| Formula | Case | Method | net spin within the atom's Voronoi cell [electrons] |
|---|---|---|---|
| monoclinic HfO₂ | complex formed by a Sn-on-Hf substitution and a Nb-on-Hf substitution, charge -2, spin 1/2, about C1 symmetry, nucleus: Sn with 3 O at 2.15 to 2.25 Å, part of the defect, 3.22 Å from the atom with the most spin | DD-PBE0 on HSE06 geometries | -0.003 |